First-principles data

At the PBEsol level, the (110) surface of HgF2 (space group Fm-3m) (15.7 Å film) shows an ionization energy of 7.37 eV.